{"compound": "gaseous Ir(NH2)2⁻", "system": "singlet, anion of: diamidoiridium", "method": "ωB97X-D3(BJ)", "distance between the central Ir atom and a coordinating N atom [Å]": 1.907, "∠N–Ir–N [degrees]": 180}
{"compound": "N_O defect in a-Ga-Zn-O (Ga/Zn = 5/1)", "system": "at an O site with original Ga–O bonds of 1.90 and 1.92 Å and Zn–O bonds of 2.01 and 2.12 Å", "method": "HSE06", "remark": "a learned potential made the glass; not checked against measurements, and a related check on crystals missed; one site in one model", "(+/-) defect level above the top of the valence band [eV]": 1.83}
{"compound": "SiN:H (amorphous, H content 20 at.%, model Si₄₄N₆₂H₂₆)", "system": "reaction Si-H + H2S → Si-SH + H2 of one molecule with one Si-H bond, attack at Si bearing 2 H and 2 N, leaving H attached to 1 Si, one 1.48 Å bond chosen as representative", "method": "r2SCAN+rVV10", "remark": "the glass is a bond-switching model", "calculated band gap E_g at Γ of the pristine host (no molecule present) [eV]": 3.98, "calculated HOMO–LUMO gap of the reactant-complex cell at Γ [eV]": 3.96, "calculated gamma-point energy gap of the simulation cell at the TS geometry [eV]": 3.61, "calculated Γ-point electronic gap of the cell in the reaction's final state [eV]": 3.62}
{"compound": "α-aluminum oxide", "system": "magnesium substitutional on aluminum (Mg_{Al}), lowest-energy structure taken separately for each charge", "method": "HSE06", "remark": "the supercell may bias an open shell's anisotropy; not checked against measurements", "dE_f/dε for biaxial strain in the (001) plane, tension positive, q = 0 [meV/%]": -158, "minimum ∂E_form/∂ε over orientations, uniaxial tension along [100] with lateral relaxation, charge state 0 [meV/%]": -61, "maximum ∂E_form/∂ε over orientations, uniaxial tension along [100] with lateral relaxation, charge state 0 [meV/%]": -53}
{"compound": "the gas-phase dissociative ionization e⁻ + Al(O)Me → AlMe + O⁺ + 2 e⁻", "method": "B2GP-PLYP-D3(BJ)//ωB97X-D3(BJ)", "remark": "not checked against measurements", "thermodynamic threshold (T = 0 K) [eV]": 18.92}
{"compound": "initially bare monoclinic HfO2(-111), after replacing 6.9 O per nm² by 2 Br each", "system": "1.31 nm² cell", "method": "r2SCAN+rVV10", "remark": "a rebuilt layer, which a real surface needn't reach; from a provisional projection", "initial mean ICOHP of intact Hf–O backbonds, surface Hf later bonded to 2 added Br [eV]": -4.48, "post-modification mean ICOHP of surviving back bonds to O at surface Hf bonded to 2 added Br [eV]": -5.04}
{"compound": "gaseous MoO(Me-amd)⁻", "system": "triplet, anion of: (N,N'-dimethylacetamidinato)oxomolybdenum", "method": "r2SCAN-D4//ωB97X-D3(BJ)", "remark": "the singlet is spin-contaminated, so the true gap is probably about twice this; a ground state's spin is unsure", "ΔE(triplet → singlet) excluding zero-point energy [eV]": -0.14}
{"compound": "CH₂C(O)O adsorbed on the Ru(10-11) surface", "method": "optB88-vdW//rev-vdW-DF2", "remark": "the same calculation in rev-vdW-DF2 missed its lab check", "E_f [CH₄(g)/H₂O(g)/H₂(g) reference] [eV]": 1.26}
{"compound": "methyl-functionalized amorphous SiO₂ (model of SiOCH) with 2.8 Si-CH₃/nm² and 1.4 OH/nm²", "system": "reaction AcOH → OAc* + H* (by O-H scission, opening one of the surface's Si-O bonds; AcOH = acetic acid), 1.45 nm² surface unit cell, gas-phase pressure of 10 Pa", "method": "transition-state theory on HSE06-D3(BJ)//r2SCAN+rVV10", "remark": "r2SCAN+rVV10 missed its lab check on sticking probabilities; a lower, reacted state exists; one patch of a glass that a learned potential made; the product can fall back, so it assumes a further step that takes 1 s; the slab may have a lower form; with estimated vibrations", "log10 of the site-normalized net reaction rate in s⁻¹ at 150 °C, with competing channels neglected": -14.5, "log10 of the site-normalized net reaction rate in s⁻¹ at 250 °C, with competing channels neglected": -14.5, "log10 of the site-normalized net reaction rate in s⁻¹ at 350 °C, with competing channels neglected": -14.5, "log10 of the site-normalized net reaction rate in s⁻¹ at 450 °C, with competing channels neglected": -14.4}
{"compound": "Pd on N's site in free-standing monolayer h-BN", "method": "HSE06", "remark": "such values missed their lab check", "(+/0) defect level above the top of the valence band [eV]": 2.40, "(+1/0) charge transition level relative to the vacuum level [eV]": -4.17, "acceptor ionization energy (0/-) [eV]": 4.94, "(0/-1) charge transition level relative to the vacuum level [eV]": -1.63}
{"compound": "β-ZrF4(100)", "system": "reaction Zr* + 4 F* + 3 Hacac(g) → Zr vacancy + ZrF(acac)3(g) + 3 HF(g) at a top Zr atom (originally bonded to 6 F), 1.54 nm² cell", "method": "ωB97M-V//r2SCAN+rVV10", "remark": "r2SCAN+rVV10 missed its lab check on which materials etch", "overall reaction energy per atom removed [eV]": 3.07}
{"compound": "SiH₃I* on mixed Ru/Si-terminated RuSi(110) (CsCl structure)", "method": "RPBE//rev-vdW-DF2", "remark": "the same calculation in rev-vdW-DF2 missed its lab check; a pose with a barely broken bond is lower; some starts fell apart, so it may be short-lived", "ΔE_ads (negative for stable adsorption) [eV]": -0.92, "E_f [SiH₄(g)/HI(g)/H₂(g) reference] [eV]": -1.53}
{"compound": "barium vacancy located in the (100) 180° domain wall of tetragonal BaTiO₃", "system": "under SrTiO₃ epitaxial constraint on a and b, charge state -2, defect at (0, 0, 0) in paraelectric-cell coordinates, wall area per defect 65 Å², wall advancing as a flat plane", "method": "r2SCAN on r2SCAN+rVV10 geometries", "remark": "not checked against measurements", "pristine-wall migration barrier for the same area of wall [eV]": 0.312}
{"compound": "Ti adatom on bare AlN(10-10)", "method": "r2SCAN+rVV10", "remark": "this method missed its lab check on metal adatoms; one such structure, met by chance", "free-atom-referenced adsorption energy once the atom has entered or restructured the surface [eV]": -4.131}
{"compound": "the Si vacancy on Si/Ta-terminated C40 TaSi2(11-20)", "system": "ideal cut, lowest-energy termination", "method": "PBEsol", "remark": "not checked against measurements; its lowest form is Si vacancy plus Si on Ta's site plus Ta on Si's site; this ideal face wouldn't be stable in equilibrium", "effective formation energy for the stoichiometric composition of the bulk at 300 °C, relative to that bulk [eV]": 1.40}
{"compound": "gas-to-solid reaction forming one WSi₂(s) from WF₆(g) and 7/4 Si₂H₆(g), with 3/2 SiF₄(g) and 21/4 H₂(g) as by-products", "method": "RPBE//rev-vdW-DF2", "remark": "this method missed its lab check, putting depositions too far uphill", "ΔE_rxn (electronic) [eV]": -5.60, "Gibbs free energy change at 200 °C for gaseous reactants and products each at 1 bar [eV]": -7.59, "Gibbs free energy change at 300 °C for gaseous reactants and products each at 1 bar [eV]": -7.97, "Gibbs free energy change at 400 °C for gaseous reactants and products each at 1 bar [eV]": -8.35}
{"compound": "4H-silicon carbide", "space_group": "No. 186", "system": "boron–phosphorus complex (B_{C}–P_{C}), lowest-energy structure taken separately for each charge", "method": "DD-r2SCAN", "remark": "not checked against measurements", "defect relaxation volume for q = 0 [Å^3]": 16.7, "dE_f/dε for biaxial strain in the (001) plane, tension positive, q = 0 [meV/%]": -453, "minimum ∂E_form/∂ε over orientations, uniaxial tension along [100] with lateral relaxation, charge state 0 [meV/%]": -183, "maximum ∂E_form/∂ε over orientations, uniaxial tension along [100] with lateral relaxation, charge state 0 [meV/%]": -180}
{"compound": "amorphous In-Ga-Zn oxide (In:Ga:Zn = 4:2:3)", "system": "In atom (bonded to 5 O; 3.76 Å from the defect) at interstitial H (charge -1; as H on metal; nearest metals In at 1.8 Å, In at 2.1 Å, Zn at 2.5 Å, Ga at 2.5 Å and Zn at 3.2 Å)", "method": "r²SCAN", "remark": "not checked against measurements; a learned potential made the glass; usually not the lowest form at this charge; without the cell's charged background, about 0.2 eV higher per unit of positive charge; with the core hole its sign may differ", "In 1s binding energy shift in the initial-state approximation, relative to the In mean in the pristine film [eV]": -0.26, "change in the atom's initial-state In 1s binding energy on introducing the defect [eV]": -0.11}
{"compound": "CCHCHCCHCC* → CHCCHCC* + CHC* on Mo(110)", "method": "harmonic transition-state theory on optB88-vdW//rev-vdW-DF2", "remark": "the same calculation in rev-vdW-DF2 missed its lab check on barriers", "log10(k_f/s⁻¹) at 200 °C": 2.5, "log10(k_f/s⁻¹) at 300 °C": 4.4, "log10(k_f/s⁻¹) at 400 °C": 5.7, "lg(k_rev/s⁻¹) at 300 °C, site-normalised, unit coverages": -1.7}
{"compound": "gaseous BHI2", "system": "name: diiodoborane", "method": "PBE0-D3(BJ)//ωB97X-D3(BJ)", "remark": "not checked against measurements", "AIE (cation rearranges) [eV]": 9.30, "vertical electron affinity [eV]": 0.77, "adiabatic EA [eV]": 1.08, "vertical photodetachment energy of the anion [eV]": 1.78}
{"compound": "gas-phase abstraction Cu(acac)2 + OH → Cu(CH3C(O)CHC(CH2)O)(acac) + H2O", "system": "acac: acetylacetonate", "method": "transition-state theory with Eckart tunneling on PW6B95-D3(BJ)//ωB97X-D3(BJ)", "remark": "not checked against measurements", "decadic logarithm of the reaction rate constant in cm³ per molecule per second at 100 °C in the high-pressure limit": -11.2, "decadic logarithm of the reaction rate constant in cm³ per molecule per second at 200 °C in the high-pressure limit": -11.5, "decadic logarithm of the reaction rate constant in cm³ per molecule per second at 300 °C in the high-pressure limit": -11.7, "decadic logarithm of the reaction rate constant in cm³ per molecule per second at 400 °C in the high-pressure limit": -11.8}
{"compound": "amorphous ternary oxide containing indium and zinc in a mole ratio of 1 to 3", "system": "Zn atom (bonded to 3 O; to 4 O without the defect; 3.68 Å from the defect) at interstitial H (charge -1; as a hydroxyl; nearest metals Zn at 2.4 Å, In at 2.5 Å, Zn at 2.6 Å, In at 2.6 Å and Zn at 2.8 Å)", "method": "r²SCAN", "remark": "such values missed their lab check; a learned potential made the glass; metals trap two of the electrons, and in HSE06 such forms are almost never as stable as charge +1; includes a lasting rearrangement of the glass", "⁶⁷Zn quadrupolar coupling constant C_Q [MHz]": 11.1, "electric field gradient asymmetry parameter": 0.70}
{"compound": "clean TiN(100) surface", "system": "tetrakis(dimethylamido)hafnium adsorbed on a full inhibitor layer of aniline (bound by aniline → C6H6N* + ½ H2; 4.5 per nm²), 1.78 nm² surface unit cell", "method": "transition-state theory on r2SCAN+rVV10", "remark": "not checked against measurements; its electronic state is in doubt; with estimated vibrations", "log10(k_des/s⁻¹) for molecular desorption at 150 °C": 12.2}
{"compound": "magnesia", "system": "aluminum substitutional on magnesium (Al_{Mg}), charge state +1, free-carrier scattering neglected, defect concentration 1 × 10²⁰ cm⁻³", "method": "HSE06 (partly with r2SCAN force constants) + T-matrix and Boltzmann transport", "remark": "the same calculation in r2SCAN missed its lab check on dopants that give free carriers; the defect's scattering is probably a little low", "average rate of phonon scattering by defects at 2 THz [ns⁻¹]": 0.072, "average rate of phonon scattering by defects at 3 THz [ns⁻¹]": 0.36, "average rate of phonon scattering by defects at 4 THz [ns⁻¹]": 1.2, "average rate of phonon scattering by defects at 6 THz [ns⁻¹]": 16, "average rate of phonon scattering by defects at 8 THz [ns⁻¹]": 69, "average rate of phonon scattering by defects at 12 THz [ns⁻¹]": 69}